Calculations on hexagonal Fe2SeTe [P-6m2, no. 187] with MACE-MPA-0 (machine-learned potential) yield an energy of formation of 0.02 eV/atom.
With DFT-r2SCAN, we obtain for HfZrSiGe [Pm] an energy of formation of -0.84 eV/atom.
With DFT-PBEsol, we obtain for tetragonal In2Ag2IClBr2 [P4mm, no. 99] an energy of formation of -0.56 eV/atom.
Calculations on rhombohedral Cd2SnPb2Te5 [R3m, no. 160] with TPSS yield an energy of formation of -0.34 eV/atom.
With DFT (LDA), we obtain for LiAgO [F-43m] (remark: doubtful: it includes the strain energy of another functional's geometry) an energy of formation of -0.84 eV/atom.
Calculations on cubic SnInAgMg [F-43m, no. 216] with DFT-PBE (remark: doubtful: it includes the strain energy of another functional's geometry) yield an energy of formation of 0.08 eV/atom.
Calculations on rhombohedral AlScN2 [R-3m, no. 166] with DFT-PBEsol yield an energy of formation of -1.67 eV/atom.
Calculations on monoclinic Ni2TiZrSi4 [Pm, no. 6] with DFT-PBEsol (remark: doubtful: it includes the strain energy of another functional's geometry) yield an energy of formation of -0.66 eV/atom.
Calculations on trigonal InGa7P8 [P3m1, no. 156] with RPBE yield an energy of formation of -0.37 eV/atom.
Calculations on EuMn2CSi [Cmcm] with PBE+U yield an energy of formation of -0.17 eV/atom.
With DFT (LDA), we obtain for monoclinic Al7GaN8 [Cm, no. 8] (remark: doubtful: it includes the strain energy of another functional's geometry) an energy of formation of -1.66 eV/atom.
With SevenNet-l3i5+D3(BJ) (machine-learned potential), we obtain for tetragonal Ta2NaLiO6 [P4/mmm, no. 123] an energy of formation of -2.63 eV/atom.